First-principles data

P on Al's site in wurtzite AlN (space group P63mc) (net spin 1 μB at charge -1 and 0 μB at charge -2) was studied in hybrid DFT (HSE06) (remark: one charge is never the lowest (negative U)), where its generalized coordinate change ΔQ, charge states -1/-2 equals 1.53 amu^½ Å and its peak atomic displacement for the -1/-2 charge-state pair equals 0.22 angstrom.